Computed values

Calculations on ScCuTe2 [P-421m, tetragonal] with r2SCAN+D3(BJ) (remark: without LO-TO splitting) yield a highest zone-center phonon of 246 cm-1.

Calculations on Ag3SbO4 [P-43n] (+2% uniaxial strain along [110], other dimensions held) with HSE12 (remark: doubtful) yield a computed smallest direct gap of 1.356 eV.